DFT results

Formula & Space group & Case & Functional & Mean electron effective mass [electron masses] \\
\hline
ilmenite-type MgGeO3 & R-3 & - & r2SCAN+rVV10 & 0.35 \\
CsSrBi & P4/nmm, #129 & under 1 GPa & PBEsol+D3(BJ) & 0.17 \\
Ruddlesden-Popper barium orthostannate & I4/mmm, #139 & under 3 GPa & AM05 & 0.39 \\
Sr2Ca2Sb2Se & I4/mmm & on the lattice of Ba2Ca2Sb2Se & HSE & 0.13 \\
SO3 & P21/c & +2% uniaxial strain along [001], other dimensions held & rev-vdW-DF2 & 0.82 \\
Hg$_{2}$GeSe$_{4}$ & I$\bar{4}$2m, #121 & - & GGA-PBEsol & 0.08 \\
ullmannite-type IrBiSe & - & +1.6% uniaxial strain parallel to [111] & GLLB-SC & 0.35 \\
Au$_{2}$Al$_{2}$SeS$_{3}$ & C2, #5 & - & AK13 & 0.42 \\
YbFCl & P4/nmm, #129 & under 3 GPa & TASK & 0.48 \\
KLaTe$_{4}$ & P4/nbm, #125 & - & MGGAC & 0.61 \\
Al$_{7}$P$_{6}$Sb & Cm, #8 & +1.5% uniaxial deformation along [010], cell otherwise fixed & GGA-PBEsol & 0.33 \\
GeSi$_{2}$O$_{6}$ & C222, #21 & +1.6% biaxial strain parallel to (001) & mBJ & 0.65 \\